DFT results

1. CH3C_ads on ruthenium (0001): rev-vdW-DF2 shortest C–Ru bond length between adsorbate and surface 2.02 Å, carbon–carbon bond length in the adsorbate 1.50 Å, r(C–H) within the adsorbate 1.10 Å